First-principles data

Crystal & Symmetry & Functional & Remark & Bulk modulus K [GPa] \\
\hline
Pd5CuIn4 & P4/mmm & PBEsol & - & 146 \\
Ba3CaSn2Sb4 & C2 & PET-MAD-S 1.6 (machine-learned potential) & - & 32 \\
Fe3Pt2Ni & P4/mmm & PBEsol & - & 226 \\
Hf4Pt4ZnCd3 & P-1 & PET-OMat-S (machine-learned potential) & - & 146 \\
TaCo2Ni & R-3m & MACE-MPA-0 (machine-learned potential) & - & 252 \\
Nb3Ir5 & Amm2 & r2SCAN & - & 293 \\
Ta6V7 & R-3m & PBEsol & - & 210 \\
W4Mo4Cr & Fmmm & PBEsol & - & 297 \\
RuRhNi2 & I-4m2 & PET-OMat-S (machine-learned potential) & - & 241 \\
Sc6Bi2SbSe3 & C2/m & HSE06 & - & 76 \\
Ag7InSn2 & C2/m & r2SCAN & - & 83 \\
Ca3MgC6 & Pm & Hartree-Fock & - & 65 \\
ordered Rb0.5Li0.5Br & Immm & PBEsol & - & 17 \\
BaRuPF & P4/nmm & PET-MAD-S 1.6 (machine-learned potential) & - & 72 \\
CsY2TlSe4 & P-6m2 & SevenNet-l3i5 (machine-learned potential) & - & 36 \\
Sb4ScBi3Se6Te6 & Pm & PET-OMAD-S+D3(BJ) (machine-learned potential) & - & 46 \\
Ag4AlIn3Se8 & C2 & PET-OMat-S (machine-learned potential) & - & 45 \\
Sr2CaGa2Ge2 & Immm & PBEsol & - & 45 \\
Mg2Au4AgAl & R-3m & PBEsol & - & 116 \\
V10Co & C2/m & SevenNet-l3i5 (machine-learned potential) & - & 177 \\
Ag4TeSe3S2 & Cm & PET-OMat-S (machine-learned potential) & - & 44 \\
AgZnAsO4 & I-4 & LDA & doubtful: it relaxed to a cell whose proportions differ from the given one's by over 8% & 42 \\
Ti2RhN & R-3m & PBEsol & - & 229 \\
ZrNi3Zn2 & P-3m1 & PBEsol & - & 162 \\
CoAg3Cu2 & C2/m & PBEsol & - & 142 \\
HfTaAu & P4/nmm & PET-OMAD-S (machine-learned potential) & - & 155 \\
BaCa3Zn2N2Sb2 & Pm & MACE-MPA-0 (machine-learned potential) & - & 43 \\
BaCa3Au2O4Cl2 & Pm & SevenNet-0 (machine-learned potential) & - & 54 \\
CsRbMgFeH6 & P3m1 & PBEsol & - & 22 \\
Ag4Al2Ga & Pm & PET-MAD-S 1.6 (machine-learned potential) & - & 86 \\
Fe2Co3Ni3B4 & Amm2 & MACE-MPA-0 (machine-learned potential) & - & 241 \\
Ti2OsRu3Si2 & Pn-3m & PET-OMAD-S (machine-learned potential) & - & 248 \\